Computed values

amorphous GeS2, reaction Ge-S + HBr → Ge-Br + H-S of one molecule with one Ge-S bond, at one 2.21 Å bond picked for a low transition state, with the attacked Ge bonded to 4 S, and the leaving S to 2 Ge at an angle of 99° to the bond, with the molecule beside it, before it reacts by r²SCAN+rVV10 (remark: a learned potential made the glass) → q_Bader(attacked Ge) 1.39 e, atoms-in-molecules (AIM) net charge of the leaving sulfur -0.69 e, q_Bader(Br of the molecule) -0.24 e, partial charge (Bader) on the transferred H 0.21 e
amorphous-phase GeSe, reaction Ge-Ge + H2O → Ge-OH + H-Ge of one molecule with one Ge-Ge bond, at one 2.56 Å bond picked as typical, with the attacked Ge bonded to 1 Se and 2 Ge, and the leaving Ge to 1 Se and 3 Ge at angles of 98°, 128° and 132° to the bond, in the product by r²SCAN+rVV10 (remark: a learned potential made the glass; the attacked bond doesn't fully break) → q_Bader(attacked Ge) 0.86 e, atoms-in-molecules (AIM) net charge of the leaving germanium 0.56 e, q_Bader(O of the molecule) -1.26 e, partial charge (Bader) on the transferred H -0.31 e